Calculated properties

When cobalt substituting for tungsten next to one hydrogen adatom in free-standing monolayer 2H-WSe₂ is calculated with hybrid DFT (HSE06) (remark: such sites, shapes and spins missed their lab check), the distance from the Co atom to its nearest neighbour, Se (charge 0) is 2.32 Å, the Bader charge of the Co atom (charge 0) is 0.42 e, the distance from the H atom to its nearest neighbour, Se (charge 0) is 1.48 Å, the height of the H atom above the sheet's outer atomic plane (charge 0) is 1.19 Å, the Bader charge of the H atom (charge 0) is -0.10 e and the net spin moment (charge -1) is 1 μB.